{"compound": "wurtzite Ga₀.₈₇₀Sc₀.₁₃₀N, 180° domain wall, (10-10) wall plane", "system": "zigzag IDB*, single disorder realization, 216 sites", "method": "HSE06 on r²SCAN+rVV10 geometries", "remark": "not checked against measurements", "DW energy [mJ/m²]": 249, "average activation energy per unit wall area for moving a flat domain wall by one step [mJ/m²]": 499}
{"compound": "non-crystalline In-Ga oxide of metal composition In:Ga = 3:1", "system": "O atom (bonded to 2 In and 1 Ga at 1.83 to 2.15 Å), defect-free, melt-quenched sample 3", "method": "LAK on r²SCAN geometries", "remark": "such values missed their lab check; a learned potential made the glass", "¹⁷O C_Q [MHz]": 4.14}